1. Si(100)-2×1 saturated with one OH and one H per dimer (OH groups aligned on one side of the row), band of the Si-H stretch of SiH bonded to three Si (one mode per cell) at the reacting site before the step O-H* + O-HfCl3* → (O)2HfCl2* + HCl (earlier: HfCl4 binds at O-H and loses Cl as HCl), in-plane cell area of 1.2 nm²: rev-vdW-DF2 mean length of the bonds involved in the stretch 1.501 Å
2. OH-terminated α-cristobalite SiO2(101) with 4.9 single Si-OH groups per nm², band of the Si-O stretch of OH bonded to Si (mixed with the bend of OH bonded to Si; the lower in wavenumber of 2 such; one mode per cell) at the reacting site after the step O-HfCl3* + H2O → O-HfCl2(OH)* + HCl (earlier: HfCl4 binds at O-H and loses Cl as HCl), in-plane cell area of 1.6 nm²: rev-vdW-DF2 (remark: such values missed their lab check in r2SCAN+rVV10; the product may have lower forms) harmonic vibrational wavenumber ν̃ 905 cm-1
3. gas-phase conversion of GeCl2(OCH3)2 to GeCl(OCH3)3 via protonolysis by CH3OH with release of HCl: r2SCAN-D4//ωB97X-D3(BJ) heat of reaction ΔH at 298 K 24.2 kJ mol⁻¹
4. gallium mononitride [#186], copper on the gallium sublattice at a threading edge dislocation with b = 1/3⟨11-20⟩, Burgers vector 1/3⟨11-20⟩, line along [0001], glide plane (1-100), core structure: 8 ring, one defect per 10.4 Å of line: DFT (r2SCAN) nearest-neighbor distance of Cu at the dislocation core, charge state -1 1.89 Å, Loewdin partial charge of the copper atom at the dislocation core, for overall defect charge -1 1.10 e, Hirshfeld magnetic moment of Cu at the dislocation core in charge state -1 0.41 Bohr magnetons, lowest-energy site to core center distance (q = -1) 0.7 Å, excess Voronoi volume of its most stable site in the clean dislocation core, for charge state -1 6.8 %
5. alpha-Al2O3 [R-3c], Ca on Al's site next to N on O's site, charge -1, spin 1/2, about C1 symmetry, nucleus: Al with 1 N at 1.86 Å and 5 O at 1.87 to 2.01 Å, 1.86 Å from the atom with the most spin: r2SCAN on HSE06 geometries (remark: the isotropic part lacks core polarization) isotropic ²⁷Al HFCC -35.9 MHz, ²⁷Al anisotropic hyperfine constant b (A∥ = a + 2b) 0.62 MHz
6. bare (111)-oriented platinum surface, C atom (in C2H5; bonded to 3 H and C) of the adsorbed product of the step ZnEt2 → ZnEt* + Et*, adsorbed at a surface density of 0.94 × 10¹⁴ per cm²: r2SCAN on r2SCAN+rVV10 geometries (remark: the program warned about the relaxation's electronic state; the product may have lower forms) atoms-in-molecules (AIM) charge on C in the ground state -0.04 e, final-state partial charge on C from Bader analysis, including the charge of the core hole -1.13 e, core-hole-induced increase in the adsorbate's Bader electron count (overestimates CT) 0.50
7. the aqueous cleavage of the Si-C bond of Si(OH)3-C6H5 (a cluster model of a low-k film, as made or after a plasma) by HF2⁻, 3 further explicit waters, etchant at 1 mol/L, associative path: LC-ωPBE-D3(BJ)/SMD//B3LYP-D4 (remark: this method missed its lab check; the change with temperature is unreliable) log10 of the Eyring rate constant per bond (s⁻¹) at 80 °C and 1 M etchant -7.4
8. amorphous gallium-zinc oxide (1:2 Ga:Zn), O atom (bonded to 2 Ga and 1 Zn; 3.23 Å from the defect) at an O vacancy holding two H (charge 0; as two H on metals; the missing O was bonded to 1 Ga and 3 Zn; nearest metals Ga at 1.8 Å, Zn at 2.1 Å, Zn at 2.2 Å, Zn at 3.1 Å and Zn at 3.2 Å): DFT (r2SCAN) (remark: such values missed their lab check; a learned potential made the glass; includes a lasting rearrangement of the glass) ¹⁷O quadrupolar coupling constant C_Q 5.32 MHz, asymmetry ηQ of the quadrupole coupling tensor 0.66
9. added fluorine atom in amorphous Ti42C17N41, in one cell, at the highest saddle of the easiest endless path, with nearby atoms Ti 1.97, Ti 2.23, N 2.37 Å away: DFT (r2SCAN) (remark: a learned potential made the glass) F Bader charge -0.77 e, approximate partial atomic volume of fluorine 16.2 Å3, displacement of the most displaced host atom (N) 1.12 Å
10. H_i in a-In-Sc-O (In:Sc = 5:1), q = -1, d(H–In) = 1.93 Å, 2.00 Å, d_min(H···O) = 2.42 Å: DFT (r2SCAN) (remark: a learned potential made the glass; this method's wavenumbers just missed their lab check) wavenumber of the stiffest harmonic H mode 1453 cm-1, Bader charge on H -0.50 e
11. In-Ga-Zn oxide (amorphous, 2:1:2 metal atomic ratio), In atom (bonded to 6 O at 2.04 to 2.33 Å), quenched sample no. 5, free of defects: LAK on r2SCAN geometries (remark: such values missed their lab check, which had only other elements; a learned potential made the glass) nuclear quadrupole interaction constant C_Q(¹¹⁵In) 168 MHz
12. Si0.5Ge0.5(100)-(2×1), with one H on each dimer atom, Zr atom (in Cl3Zr; bonded to 3 Cl, and to Si of the surface) of the adsorbed product of the step Si-H* + ZrCl4 → Si-ZrCl3* + HCl, coverage 0.82 per nm²: r2SCAN ΔSCF on r2SCAN+rVV10 geometries (remark: its lab check passed, but had no case like this; one random arrangement of the alloy; its calibration, in a metal, may not carry over; the product may have lower forms; less sure, as electrons probably drifted into a level that the hole pulls down; less sure for a transition metal in a compound) Zr 3d5/2 binding energy (referenced to the vacuum level of the adsorbate-free surface, calibrated to one measured line) 186.19 eV
13. AlN:Ge (P63mc, [Ge] = 1.3×10²¹ cm⁻³, 2.78% of Al sites), periodic neutral impurities, r2SCAN lattice of the undoped host, spin-orbit coupling neglected: HSE06 on r2SCAN geometries (remark: not checked against measurements) computed mean energy of the minority-spin Ge s level in the gap (above the valence band edge) 5.57 eV, computed bottom of the minority-spin Ge s level in the gap (above the valence band edge) 5.57 eV, computed top of the minority-spin Ge s level in the gap (above the valence band edge) 5.57 eV, filling of the minority-spin Ge s level in the gap 0.0 %, share on Ge of the minority-spin Ge s level in the gap 34 %
14. the reaction HCOOH* → CHOH* + O* on Ir(211) precovered with 1.6 (MeCp) per nm², 1.82 nm² cell: optB88-vdW//rev-vdW-DF2 (remark: not checked against measurements) energy of reaction with all species adsorbed separately -0.64 eV
15. amorphous indium-gallium oxide (2:1 In:Ga), O atom (neighbours Ga at 1.90 Å (which has 4 O), In at 2.13 Å (5 O), In at 2.29 Å (6 O); 2.23 Å from the defect) at an O vacancy (charge +1; the missing O was bonded to 2 In and 1 Ga; nearest metals In at 2.0 Å, Ga at 2.0 Å, In at 2.0 Å, In at 3.5 Å and In at 3.9 Å): HSE06 on r2SCAN geometries (remark: a learned potential made the glass; the structure isn't a minimum in HSE06; it may ionize in a larger cell; this form is never the stable one in HSE06) Ns↑ − Ns↓ in the atom's PAW sphere 0.006 electrons, p-orbital spin population in the atom's PAW sphere 0.047 electrons
16. gaseous InMe2(OPh), name: dimethyl(phenoxo)indium: G0W0@ωB97X-D3(BJ)//ωB97X-D3(BJ) (remark: not checked against measurements) IE of occupied level 2, numbered from the top with degenerate levels merged 8.8 eV, IE of occupied level 3, numbered from the top with degenerate levels merged 9.9 eV, IE of occupied level 4, numbered from the top with degenerate levels merged 10.1 eV, IE of occupied level 5, numbered from the top with degenerate levels merged 11.1 eV, IE of occupied level 6, numbered from the top with degenerate levels merged 12.0 eV, IE of occupied level 7, numbered from the top with degenerate levels merged 12.5 eV
17. As vacancy with added NH near the interface of Al2O3 on cation-terminated In0.5Ga0.5As(001), d = 2.0 Å into In0.5Ga0.5As, measured from interface 1 (Al2O3 on the upper, cation-terminated (001) face of In0.5Ga0.5As): hybrid DFT (HSE06) (remark: one site in one model; includes a wider rearrangement of the stack; not checked against measurements) ΔE_pass vs. N2 and H2 molecules, Fermi level at the In0.5Ga0.5As midgap (exothermic < 0) -1.23 eV, passivation reaction energy (negative if exothermic) from NH3, releasing H2 (Fermi level at mid-gap of In0.5Ga0.5As) -0.12 eV
18. Janus monolayer PbSnSe2 of SnS type with Sn–Se in the top sublayer and Pb–Se in the bottom sublayer, displacement rotated to the zigzag direction, cell fixed to the polar phase: r2SCAN+rVV10 (remark: not checked against measurements) energy difference ΔE relative to the polar phase 13.48 meV per 4-atom cell
19. gas-phase dissociative ionization e⁻ + ScCl3(NMe3) → ScCl2(NMe3)⁺ + Cl + 2 e⁻: ωB97M-V//ωB97X-D3(BJ) (remark: not checked against measurements) 0 K thermochemical limit for the reaction 11.28 eV
20. H3O⁺-mediated Ge–Si bond hydrolysis in GeH3–SiH3 (SiGe cluster model) in aqueous solution, direct reaction in 1 M etchant without forming an adduct, 3 extra explicit solvent waters: ωB97M-V/C-PCM//B3LYP-D4 (remark: this method missed its lab check) ΔG of the reactant complex vs. separated reactants (25 °C) 48.0 kJ mol⁻¹, transition-state free energy at 25 °C for germanium–oxygen bond formation, germanium–silicon bond cleavage and 2 hydrogen transfers, referenced to infinitely separated reactants 208.0 kJ mol⁻¹, ΔG(separated reactants → product complex) at 25 °C 33.0 kJ mol⁻¹
21. amorphous indium-zinc oxide (5:1 In:Zn), O atom (bonded to 4 In at 2.10 to 2.27 Å), quenched sample no. 7, free of defects: r2SCAN with semicore states (remark: such values missed their lab check; a learned potential made the glass) ¹⁷O quadrupolar coupling constant C_Q 1.93 MHz
22. C diffusion along the coincidence interface of Rh(111) with Ta-terminated WC-type TaN(0001), matched at 16:13 surface cells, rotated by 13.9°, TaN strained by 1.5% and 1.5%: RPBE (remark: the same calculation in r2SCAN missed its lab check; an idealized interface; metastable, as the host can rebuild around the defect) Q along [-101] (formation + migration) 1.93 eV, Q along [1-21] (formation + migration) 1.93 eV, activation energy in the easiest direction minus the bulk value 0.39 eV, segregation-corrected activation energy difference, Qgb + E_seg − Q_bulk (easiest direction) -0.29 eV
23. gas-phase dissociation SbH2(NHtBu)⁻ → SbH2 + NHtBu⁻: ωB97M-V//ωB97X-D3(BJ) (remark: not checked against measurements; the ion is at best metastable) energy of dissociation at 0 K 1.27 eV
24. surface reaction HCHO_ads → HCO_ads + H_ads on RuAl(110), Al/Ru termination: r2SCAN+rVV10//rev-vdW-DF2 (remark: the same calculation in rev-vdW-DF2 missed its lab check; the slab's lower magnetic state isn't used) ETS − EIS, with the adsorbed reactant as initial state 0.02 eV, saddle-point energy with respect to the gaseous reactant -1.97 eV
25. In-Ga-Zn oxide (amorphous, 10:1:1 metal atomic ratio), O atom (neighbours Ga at 1.88 Å (which has 5 O), Zn at 1.93 Å (4 O), In at 2.13 Å (5 O); 1.88 Å from the defect) at an O vacancy (charge +2; the missing O was bonded to 2 In and 1 Zn; nearest metals Zn at 2.2 Å, In at 2.3 Å, In at 2.9 Å, Ga at 3.0 Å and In at 3.6 Å): LAK with a full core hole on r2SCAN geometries (remark: such values missed their lab check; a learned potential made the glass) O K-edge absorption onset shift relative to the same atom without the defect 0.04 eV, O K-edge XAS centroid shift vs. the same atom in the defect-free structure 0.22 eV
26. amorphous gallium-zinc oxide (1:1 Ga:Zn), O atom (bonded to 2 Ga and 1 Zn at 1.83 to 1.94 Å), quenched sample no. 5, free of defects: r2SCAN with semicore states (remark: such values missed their lab check; a learned potential made the glass) ¹⁷O quadrupolar coupling constant C_Q 5.37 MHz
27. bare CoSi2(111), ending in a Si-Co-Si trilayer, I atom (bonded to Ti, and to Si of the surface) of intact adsorbed TiI4, coverage 0.91 per nm²: r2SCAN ΔSCF on r2SCAN+rVV10 geometries (remark: not checked against measurements; partly dissociated, with a bond stretched by over 18%; at best metastable, as a reacted form is lower) core-level I 3d5/2 binding-energy shift (relative to I bonded to Ti in gaseous titanium tetraiodide, after adding the adsorbate-free surface's work function) -1.48 eV, initial-state part of the I 3d5/2 shift (relative to I bonded to Ti in gaseous titanium tetraiodide, after adding the adsorbate-free surface's work function) 0.70 eV, final-state (screening) part of the I 3d5/2 shift (relative to I bonded to Ti in gaseous titanium tetraiodide, after adding the adsorbate-free surface's work function) -2.18 eV
28. amorphous indium-zinc oxide (1:2 In:Zn), O atom (bonded to 2 In and 2 Zn; 2.72 Å from the defect) at interstitial H (charge -1; as H on metal; nearest metals In at 1.9 Å, Zn at 2.0 Å, In at 2.2 Å, In at 3.2 Å and In at 3.2 Å): LAK on r2SCAN geometries (remark: such values missed their lab check; a learned potential made the glass; usually not the lowest form at this charge) ¹⁷O quadrupolar coupling constant C_Q 2.62 MHz
29. amorphous indium-zinc oxide (1:3 In:Zn), O atom (bonded to 2 In and 2 Zn; 2.97 Å from the defect) at an O vacancy holding one H (charge -1; as H on metal; the missing O was bonded to 1 In and 3 Zn; nearest metals In at 1.5 Å, Zn at 1.8 Å, Zn at 1.9 Å, Zn at 2.2 Å and In at 3.3 Å): HSE06 on r2SCAN geometries (remark: such values missed their lab check; a learned potential made the glass; it may ionize in a larger cell; metals trap two of the electrons, and in HSE06 such forms are almost never as stable as charge +1) ¹⁷O quadrupolar coupling constant C_Q 2.59 MHz
30. P vacancy near the interface between Al2O3 and In-terminated InP(001), 4.9 Å into the InP from interface 2, the lower cation-terminated (001) face of InP against Al2O3, at a site bonded to 4 In: HISS (remark: one site in one model; shallow levels aren't counted) q(EF = E_VBM), InP 3 e, thermodynamically stable charge state at EF = E_CBM in InP -1 e
31. gas-phase adduct of HfF4 with CH3SH preceding protonolysis to Hf(CH3S)F3 and HF, singlet state: ωB97X-D3(BJ) H-F bond distance (bond that forms during the reaction) 3.05 Å, Mayer bond order of the H–F bond formed in the reaction 0.00
32. bixbyite In2O3 [Ia-3], Ag on In's site, on the In site with 6 O neighbours at a mean 2.19 Å, net spin 0 μB at charge 0 and 1 μB at charge -1: HISS (remark: such values missed their lab check) relaxation energy in charge state 0, from the equilibrium geometry of charge state -1 1.11 eV, Huang–Rhys factor in charge state 0, starting from the geometry of charge state -1 23, effective phonon frequency ħΩ for charge state 0 in the 0/-1 configuration coordinate diagram 45 meV, relaxation energy in charge state -1, from the equilibrium geometry of charge state 0 1.26 eV, Huang–Rhys factor in charge state -1, starting from the geometry of charge state 0 29, effective phonon frequency ħΩ for charge state -1 in the 0/-1 configuration coordinate diagram 41 meV